crystal  case  method  isotropic HFCC for ¹³C [MHz]  b(¹³C) (where A∥ = a + 2b) [MHz]  Voronoi atomic spin population ρ [electrons]  atomic s spin population ρ_s (PAW sphere) [electrons]  l = 1 component of the spin population in the atom's PAW sphere [electrons]
cubic diamond (C)  Sn-vacancy complex, charge -1, spin 1/2, about C2h symmetry, nucleus: C with 3 C at 1.51 Å and 1 Sn at 2.08 Å, 2.84 Å from the atom with the most spin, mean of 2 alike  HSE06  -10.1  -1.01  -0.010  -0.001  -0.006